Computed values

| Formula | Case | Theory | Remark | Result |
|---|---|---|---|---|
| non-crystalline SiO2 carrying 4.1 OH per nm² of surface | Si atom (in Cl5Si2; bonded to 3 Cl and Si) of the adsorbed product of the step O-H* + Si2Cl6 → O-Si(SiCl3)Cl2* + HCl (SiCl3 = trichlorosilyl), at a coverage of 0.69/nm² | HSE06 ΔSCF on r2SCAN+rVV10 geometries | its lab check passed, but had no case like this; one small patch, and a learned potential made the glass; the surface is metastable, as it has a lower form; the product may have lower forms | silicon 2p3/2 ionisation energy referred to the adsorbate-free surface's vacuum level after calibration against a single measured line 108.78 eV; Si 2p3/2 chemical shift referenced to the substrate's own Si 2p3/2 line -0.13 eV |
| Si(100)-(2×1):H with H–Si–Si–H dimers | surface Si atom (bonded to 2 H and 2 Si; 0.1 Å above the adsorbate-free surface's top heavy atom) beside reacted F2 (split into 2 × F (on Si)), at a coverage of 0.85/nm² | r2SCAN ΔSCF on r2SCAN+rVV10 geometries | other products may be lower | silicon 2p3/2 ionisation energy referred to the adsorbate-free surface's vacuum level after calibration against a single measured line 104.21 eV; Si 2p3/2 chemical shift referenced to the substrate's own Si 2p3/2 line 0.36 eV; initial-state contribution to the substrate-referenced silicon 2p3/2 binding-energy shift -0.19 eV; screening component of the substrate-referenced silicon 2p3/2 binding-energy shift 0.55 eV |